Computed values

one Sr atom dissolved in the fluorosilicate dielectric (SiOF) with 7% F, q = 0, ensemble mean over amorphous models, lowest-energy site in each
functional: r2SCAN meta-GGA
remark: this method missed its lab check; the glass is a bond-switching model
nearest-neighbor distance of Sr: 2.23 Å